Formula & System & Functional & Remark & Solution energy E$_{sol}$ (gas-phase reference, negative = bound) [eV] \\
\hline
Ga$_{2}$O$_{3}$ in the amorphous state & one H2 molecule, min.-energy site, 1 cell, d(center–nearest atom) = 2.66 Å in pristine glass, min. contact d(H···O) = 2.35 Å & r2SCAN on r2SCAN+rVV10 geometries & not checked against measurements; a learned potential made the glass; for the intact gas, which may also react with the glass & 0.00 \\